PtRhIr2 in No. 119 by GGA-PBEsol -> ρ_0λ averaged over transport directions 5.048 10⁻¹⁶ Ω m², product of resistivity and electron mean free path in the ab plane 4.429 10⁻¹⁶ Ω m², bulk resistivity × MFP, c direction 7.008 10⁻¹⁶ Ω m², Poisson's ratio ν_H in the Hill approximation 0.265, polycrystalline longitudinal elastic wave velocity v_l 5.449 km s⁻¹, transverse wave speed c_T in a polycrystalline solid 3.083 km s⁻¹
CuIr2W in No. 139 by GGA-PBEsol -> ρ_0λ averaged over transport directions 10.06 10⁻¹⁶ Ω m², product of resistivity and electron mean free path in the ab plane 12.41 10⁻¹⁶ Ω m², bulk resistivity × MFP, c direction 7.305 10⁻¹⁶ Ω m², Poisson's ratio ν_H in the Hill approximation 0.318, polycrystalline longitudinal elastic wave velocity v_l 5.165 km s⁻¹, transverse wave speed c_T in a polycrystalline solid 2.671 km s⁻¹
Ir2Ni in No. 164 by GGA-PBEsol -> ρ_0λ averaged over transport directions 4.531 10⁻¹⁶ Ω m², product of resistivity and electron mean free path in the ab plane 4.407 10⁻¹⁶ Ω m², bulk resistivity × MFP, c direction 4.799 10⁻¹⁶ Ω m²
B32 AlLi, under biaxial strain of +2.25% in the (110) plane by r2SCAN+D3(BJ)-ATM (remark: doubtful: the differences between the cells may be largely numerical noise or rounding) -> ρ_0λ averaged over transport directions 40.43 10⁻¹⁶ Ω m²